formula; symmetry; theory; density [g/cm³]; mean distance to the nearest neighbour [Å]; lattice constant a [Å]; lattice constant b [Å]; lattice constant c [Å]; mean distance from the Se site to its first shell of neighbours [Å]
CH4N2Se; P2_12_12; rVV10; 2.170; 1.173; 4.157; 7.918; 5.721; 1.883